{"formula": "single layer of SnS-type SiGeSeTe with Si and Se in the upper sublayer and Ge and Te in the lower sublayer", "case": "with the polar displacement along the diagonal, on its own relaxed lattice", "xc": "r2SCAN+rVV10", "remark": "not checked against measurements; the gap closes away from the polar form, so it's sensitive to the k-mesh", "total energy minus that of the polar form [meV per 4-atom cell]": 74.93}
{"formula": "single-layer SnS-type Pb2STe with upper Pb/S and lower Pb/Te atoms", "case": "zero polar displacement, clamped to the polar-phase cell", "xc": "LDA", "remark": "not checked against measurements", "total energy minus that of the polar form [meV per 4-atom cell]": 37.12}
{"formula": "single layer of SnS-type SnSiSeTe with Si and Se in the upper sublayer and Sn and Te in the lower sublayer", "case": "with the polar displacement along the diagonal, on its own relaxed lattice", "xc": "PBEsol", "remark": "not checked against measurements; the gap closes away from the polar form, so it's sensitive to the k-mesh", "total energy minus that of the polar form [meV per 4-atom cell]": 45.19}
{"formula": "SnS-type Janus monolayer PbSnTe2 having Sn–Te atoms on the top face and Pb–Te atoms on the bottom face", "case": "displacement rotated to the zigzag direction, cell fixed to the polar phase", "xc": "r2SCAN", "remark": "not checked against measurements", "total energy minus that of the polar form [meV per 4-atom cell]": 8.15}